formula & space group & case & theory & antimony-121 chemical isomer shift [mm/s] \\
\hline
BaIn2Sb4 & Pnma & element: Sb & r²SCAN+rVV10, calibrated & -0.81 \\